Calculated properties

Al4B4N7P (Pm), silicon-for-boron substitution (site 3 of 4), Si doping level: 25% | r²SCAN | D(E) averaged from about 0.4 eV below to about 0.4 eV above E_F 0.074 states/eV per atom
CoNi4(100) (I4/m), 8.2-Å-thick slab | GGA-PBEsol | computed band gap E_g 0.0 eV
V2MoCr (P4/mmm) | DFT-LDA | D(E) averaged from about 0.2 eV below to about 0.2 eV above E_F 0.801 states/eV per atom | Fermi-surface average of v_F 5.003 10⁵ m/s
LaCu2InO4 (P-3m1), (11-20) surface, 9.0 Å film | GGA-PBEsol | electron affinity χ 3.5 eV
Ti5Al2C3 (R-3m), zinc-for-aluminum substitution, 1/8 substitution | r²SCAN | substitutional energy 0.7 eV
HfZr2Cr2N5 (C2/m), (100) surface, 10.4 Å film | GGA-PBEsol | net spin moment 0.5 μB per atom
MnPt7Ge2 (I4/mmm) | r²SCAN | volume per atom 16 Å^3/atom
Al3Ga2NP4 (Imm2) | GGA-PBEsol | formation energy per atom -0.5 eV/atom
RhGa4(110) (P-421c), 10.5-Å-thick slab | BLYP | work function Φ 3.9 eV
Ba4Bi2S (C2/m) | HSE | a-axis length 14.19 Å | b lattice parameter 4.840 Å | cell length c 9.408 Å | density 5.732 g/cm3 | average nearest-neighbor distance 3.301 Å | β angle of the conventional unit cell 116.3 deg
Zr2NbTe6 (C2/m), two-dimensional (2D) nanosheet, 2 layers thick | r²SCAN+D3(BJ) | D(E) averaged from about 0.2 eV below to about 0.2 eV above E_F 0.476 states/eV per atom
AgInSe2 (R-3m), bismuth-for-selenium substitution, Bi doping level: 7.14% | GGA-PBEsol | a-axis length 3.969 Å | cell length c 19.44 Å | mean dopant–neighbour distance over the 6 closest atoms 2.949 Å | ΔV_atom/V_atom 2.056 %
InAlSe2 (C2/c) | LAK | computed band gap E_g 0.9 eV
Pd6ZnSi(100) (I4/mmm), 8.1-Å-thick slab | r²SCAN+rVV10 | work function Φ 4.9 eV
CaMn4Ge6 (I-42m) | GGA-PBEsol | aggregate shear-wave velocity V_S 2.995 km s⁻¹ | Debye temperature from elastic constants 396.4 K
Ca2MgS3 (P-3m1) | HISS | computed band gap E_g 4.1 eV
V2WCr3(100) (Cmmm), 8.3-Å-thick slab | r²SCAN | average nearest-neighbor distance 2.487 Å | geometric slab thickness excluding atomic radii 6.219 Å | minimum nearest-neighbour distance 2.474 Å
NiCuAl(110) (I4mm), 4.1-Å-thick slab | r²SCAN | D(E) averaged from about 0.2 eV below to about 0.2 eV above E_F 0.530 states/eV per atom
Cs2IrClBr5(100) (I4mm), 3.7-Å-thick slab | r²SCAN | ionisation energy 5.9 eV
CsLiHgF6 (P312), (11-20) surface, 10.9 Å film | GGA-PBEsol (remark: doubtful: the cells may differ in a second way, such as a distortion that only some of them made, so their differences needn't come from the stated change) | computed lowest direct bandgap 0.211 eV
Ca3Al2P4 (C2/c), As substituting for P (6-fold site), 1 in 16 | r²SCAN | substitutional energy 0.2 eV
SnSi2Se6 (C2/c) | HSE | average distance d_avg from Si to the 4 nearest atoms 2.282 Å
BeAs2 (C2/c), lead-for-arsenic substitution (site 2 of 5), 1/16 substitution | GGA-PBEsol | substitutional energy 1.4 eV
TaMo3W2Al2 (I4mm) | HSE | computed band gap E_g 0.0 eV
Hf2Zr2TiSe10 (P3m1), neutral titanium-on-hafnium antisite (site 1 of 2), 45-atom simulation cell | HSE06+D3(BJ) | computed largest gap near E_F 0.714 eV | computed HOMO-LUMO energy gap ΔE_HL 0.714 eV
Rb2AuBi (Cmcm), manganese-for-gold substitution, 1/8 substitution | GGA-PBEsol | substitutional energy 1.8 eV
Ca5NbN4F2 (Amm2), neutral interstitial calcium, 36-atom simulation cell | GGA-PBEsol | D(E) averaged from about 0.4 eV below to about 0.4 eV above E_F 0.171 states/eV per atom
Sr3Sn4Sb (I4/mcm), neutral Sb-on-Sn antisite, 32-atom cell, from the pure elements | r²SCAN (remark: doubtful: it includes the strain energy of another functional's geometry) | ΔE_f -0.4 eV
Pd4As (P-421c), (001) surface, 8.5 Å film | HSE (remark: doubtful: it includes the strain energy of another functional's geometry) | γ_surf 1.5 J/m^2
RbNa4I5 (C2/m), neutral interstitial sodium, pure-element reservoirs, 30-atom supercell | GGA-PBEsol | ΔE_f 1.8 eV
RbSiH3(110) (P21/m), 14.0-Å-thick slab | TASK | ionisation energy 4.2 eV
Sc2RuSn(110) (P4/mmm), 6.8-Å-thick slab | HSE03 | computed band gap E_g 0.0 eV